* AlI3 adsorbed on Al-terminated θ-CuAl2(001) precovered with 2.2 hfac per nm², 1.83 nm² cell, hfac: hexafluoroacetylacetonate: optB88-vdW//rev-vdW-DF2 (remark: the same calculation in rev-vdW-DF2 missed its lab check on clean surfaces; the surface itself rearranges; the layer rearranges into a higher form than its reference, and a lower one may exist; an adsorbed state may be short-lived; the layer has a lower arrangement that the search missed; the search may have missed a lower arrangement of the layer) adsorption energy, with more negative values meaning stronger binding -1.08 eV
* triclinic Ge4SeS3 (P-1, No. 2), Sn replacing S (Sn_{S}), an ordered alloy, on the 2i site with 3 Ge neighbours at a mean 2.43 Å: G0W0@r2SCAN + r2SCAN+rVV10 relaxation energies (remark: a charge may not be stable; not converged with the cell's size; not checked against measurements) trap level E_t − E_v (-/0) 0.95 eV, trap level E_t − E_v (2-/-) 0.99 eV